DFT results

amorphous InGaZnO4 with 6.9 OH/nm², band of the bend of OH bonded to two Zn (the higher in wavenumber of 2 such; one mode per cell) at the reacting site after the step O-MoO2Cl* + H2O → O-MoO2(OH)* + HCl (earlier: MoO2Cl2 binds at O-H and loses Cl as HCl), 1.2 nm² cell / GGA-PBEsol (remark: not checked against measurements; one small patch, and a learned potential made the glass; the product may have lower forms) / infrared intensity (per cell, field normal to the surface) 3.3 km/mol
(0001)-oriented β-Si3N4 with 6.0 NH2 and 6.0 NH surface species per nm², band of the symmetric C-H stretch of CH3 bonded to C (one mode per cell) at the reacting site after the step N-Hf(NH2)(NEtMe)2* + NH3 → N-Hf(NH2)2(NEtMe)* + HNEtMe (earlier: Hf(NEtMe)4 binds at N-H and loses NEtMe as HNEtMe, then NH3 replaces the grafted group's NEtMe with NH2, releasing HNEtMe), 1.5 nm² cell / GGA-PBEsol (remark: not checked against measurements; the product may have lower forms) / infrared intensity (per cell, field normal to the surface) 0.2 km/mol
p(2×2)-O on Ru(0001) at a quarter monolayer in hcp hollows, band of the symmetric Ti-N stretch of N bonded to two C and Ti (one mode per cell) at the reacting site after the step Ti(NMe2)4 → Ti(NMe2)3* + NMe2*, 1.0 nm² cell / r2SCAN+rVV10 (remark: not checked against measurements; the product may have lower forms) / infrared intensity (per cell, field normal to the surface) 8.8 km/mol
otherwise H-covered Si(111), band of the bend of SiH bonded to three Si (4 modes per cell) at the reacting site after the step SiHCl3(g) → SiHCl2* + Cl* (at two neighbouring top atoms (bare Si and bare Si)), 1.2 nm² cell / GGA-PBEsol (remark: not checked against measurements; the product may have lower forms) / infrared intensity (per cell, field normal to the surface) 0.1 km/mol
α-cristobalite SiO2(101) surface with 4.9 single silanol groups per nm², band of the antisymmetric Si-O stretch of O bonded to Ru and two Si (one mode per cell) at the reacting site after the step O-Ru(C5H5)* + H2O → O-Ru(OH)* + CpH (earlier: RuCp2 binds at O-H and loses Cp as CpH), 1.6 nm² cell / r2SCAN+rVV10 (remark: not checked against measurements; the product may have lower forms) / infrared intensity (per cell, field normal to the surface) 1.4 km/mol
otherwise clean Si0.25Ge0.75(001)-2×1, band of the Si-Cl stretch of Cl bonded to Si (one mode per cell) at the reacting site before the step Cl* + H* → HCl(g) (at neighbouring atoms of two dimers in one row (Si-Cl and Si-H)), 2.5 nm² cell / GGA-PBEsol (remark: not checked against measurements) / infrared intensity (per cell, field normal to the surface) 24 km/mol
clean (111) surface of iridium, band of the Ir-H stretch of IrH bonded to 9 Ir (one mode per cell) at the reacting site before the step C5H5* + H* → CpH (earlier: CpH dissociates at a bond to H), 1.0 nm² cell / GGA-PBEsol (remark: not checked against measurements) / infrared intensity (per cell, field normal to the surface) 1.4 km/mol
H-terminated Si0.5Ge0.5(100)-(2×1) (one H per dimer atom), band of the N-C stretch of CH2 bonded to C and N (mixed with the C-C stretch of CH3 bonded to C; the lower in wavenumber of 2 such; one mode per cell) at the reacting site after the step Si-H* + Hf(NEtMe)4 → Si-Hf(NEtMe)3* + HNEtMe, 1.2 nm² cell / rev-vdW-DF2 (remark: not checked against measurements; one random arrangement of the alloy; the product may have lower forms) / infrared intensity (per cell, field normal to the surface) 0.7 km/mol
(0001)-oriented α-Al2O3 with a hydroxylated surface (15.3 bridging OH sites/nm²), band of the umbrella of CH3 bonded to N (2 modes per cell) at the reacting site before the step O-H* + O-SiMe2(NMe2)* → (O)2SiMe2* + HNMe2 (earlier: SiMe2(NMe2)2 binds at O-H and loses NMe2 as HNMe2), 1.4 nm² cell / GGA-PBEsol (remark: not checked against measurements; rough, from few k-points) / infrared intensity (per cell, summed over both in-plane directions) 3.6 km/mol
clean (110) surface of molybdenum, band of the symmetric C-H stretch of CH2 bonded to C and Ru (mixed with the antisymmetric C-H stretch of CH3 bonded to C; 2 modes per cell) at the reacting site after the step Ru(dmbd)(CO)3 → Ru(dmbd)(CO)2* + CO* (dmbd = 2,3-dimethylbutadiene), 1.1 nm² cell / rev-vdW-DF2 (remark: not checked against measurements; the product may have lower forms) / infrared intensity (per cell, field normal to the surface) 3.3 km/mol